| Crystal | Space group | Case | Theory | Remark | Result |
|---|---|---|---|---|---|
| the reaction N(CH3)2* → CH3NCH2* + H* on Si-terminated Mo3Si(110) precovered with 11.8 Si per nm² | - | 1.35 nm² cell | harmonic transition-state theory on RPBE//rev-vdW-DF2 | the surface itself rearranges; the barrier may be too low, as DFT didn't follow the whole path | log10 of the forward rate coefficient in s⁻¹ at 200 °C -3.7; log10 of the forward rate coefficient in s⁻¹ at 300 °C -0.9; log10 of the forward rate coefficient in s⁻¹ at 400 °C 1.1; 300 °C reverse rate constant per site at unit coverages, log10(k/s⁻¹) 2.6 |
| SiH2Cl on Me-amd-precovered Co/Si-terminated CoSi(100) (3.2 Me-amd/nm²) | - | 1.56 nm² cell, Me-amd: N,N'-dimethylacetamidinate | RPBE//rev-vdW-DF2 | the same calculation in rev-vdW-DF2 missed its lab check on clean surfaces; the layer has a lower arrangement that the search missed | formation energy E_f with respect to gaseous SiH4, HCl and H2 -0.15 eV |
| Ir(111): AlH2(acac)* -> AlH2* + acac* | - | acac: acetylacetonate | optB88-vdW//rev-vdW-DF2 | the same calculation in rev-vdW-DF2 missed its lab check; the barrier may be far too high, as the path may not begin at the reactant's lowest pose | transition-state energy relative to the gas-phase reactant -1.20 eV |
| H/Ge(001)-(2×1), H-covered everywhere but the reaction site | - | reaction Si2H5* + H* → SiH2* + SiH4(g) (elimination from an adsorbed fragment; the group's SiH3 leaves with the other site's H, and its Si atom bonds to that site) at neighbouring atoms of two dimers in one row (Ge-Si2H5 and Ge-H), surface supercell of 2.56 nm² | HSE06-D3(BJ)//r2SCAN+rVV10 with a ωB97M-V cluster correction | not checked against measurements | reaction energy with products at infinite separation 1.14 eV; pre-desorption reaction energy (to adsorbed products) 0.89 eV; energy of desorption of the gaseous product 0.25 eV |
| amorphous Ga-Zn oxide (Ga:Zn = 5:1) | - | O atom (bonded to 3 Ga and 1 Zn; to 3 Ga without the defect; 2.80 Å from the defect) at an O vacancy holding one H (charge -1; as H on metal; the missing O was bonded to 3 Ga; nearest metals Ga at 1.6 Å, Ga at 1.7 Å, Ga at 2.1 Å, Ga at 3.2 Å and Ga at 3.6 Å) | r²SCAN | not checked against measurements; a learned potential made the glass; metals trap two of the electrons; without the cell's charged background, about 0.2 eV higher per unit of positive charge; with the core hole its sign may differ | ΔE_B(O 1s, initial state) with respect to the pristine-film O average -0.03 eV; O 1s BE shift (initial state only, same atom, defective minus pristine) 0.09 eV |
| elementary step CH3C(CH3)CH3* → CH3C(CH2)CH3* + H* at the Al/Ru-terminated (110) surface of RuAl | - | - | rev-vdW-DF2 | not checked against measurements | reaction energy relative to isolated adsorbed species, without coadsorbate interactions -0.82 eV |
| GaSb | - | interstitial H atom adjacent to Sb-site Si (H(i)–Si(Sb)), charge 0, C3v symmetry, local vibrational mode: the 2nd highest of 4, a bend or wag of H across its bonds to Si and Ga, 2-fold degenerate | r²SCAN | less sure, as it changed much with one k-point | mode kinetic energy fraction on the defect H 0.85; mode kinetic energy fraction on the defect Si 0.13 |
| HfSiO4 | I41/amd | F on O's site next to Ti on Hf's site, charge -1, spin 1, about Cs symmetry, nucleus: O with 1 Si at 1.60 Å, 1 Ti at 2.11 Å and 1 Hf at 2.13 Å, 2.11 Å from the atom with the most spin | HSE06 | - | ¹⁷O A_iso 5.31 MHz; axial component of the ¹⁷O hyperfine tensor, (A∥ − A_iso)/2 -0.18 MHz; ¹⁷O quadrupolar coupling constant C_Q -2.62 MHz; quadrupolar asymmetry parameter η_Q 0.69; net spin within the atom's Voronoi cell 0.041 electrons; s-projected spin magnetization within the atom's PAW sphere -0.001 electrons |
| ZrF4(-111) in the β phase | - | reaction ZrBr3* + F* + SiBr4(g) → ZrBr4* + SiFBr3(g) at a top Zr atom (originally bonded to 6 F), cell area 1.80 nm² | ωB97M-V//r2SCAN+rVV10 | not checked against measurements; a state may be metastable | reaction energy ΔE for taking up the ligand 0.29 eV |
| additional B atom in a-WN | - | one cell, ground-state site, nearest neighbors W at 2.05, 2.13, 2.29, 2.30, 2.38 and 2.52 Å | r²SCAN | a most stable site has a host atom moved to another place, and a lower one may have been missed; a learned potential made the glass | Bader effective charge of B -0.98 e; approximate partial atomic volume of boron 5.7 Å³; max. displacement u_max of the host atoms (reached by N) 2.39 Å |
| reaction HiPr-amd* → iPr-amd* + H* on Al-terminated Ni2Al3(10-11) | - | HiPr-amd: N,N'-diisopropylacetamidine, iPr-amd: N,N'-diisopropylacetamidinate | harmonic transition-state theory on RPBE//rev-vdW-DF2 | - | log10 of the forward rate coefficient in s⁻¹ at 200 °C 4.2; log10 of the forward rate coefficient in s⁻¹ at 300 °C 5.9; log10 of the forward rate coefficient in s⁻¹ at 400 °C 7.1; 300 °C reverse rate constant per site at unit coverages, log10(k/s⁻¹) -5.0; log10 of the reaction probability per incident gas molecule at 300 °C -11.3 |
| a-InGaO (In:Ga = 1:5) | - | Ga atom (bonded to 4 O; 1.88 Å from the defect) at an O vacancy (charge +2; the missing O was bonded to 1 In and 2 Ga; nearest metals Ga at 1.9 Å, In at 2.2 Å, Ga at 2.3 Å, Ga at 3.2 Å and Ga at 3.3 Å) | LAK on r2SCAN geometries | such values missed their lab check; a learned potential made the glass | nuclear quadrupole coupling constant C_Q of ⁷¹Ga 32.6 MHz |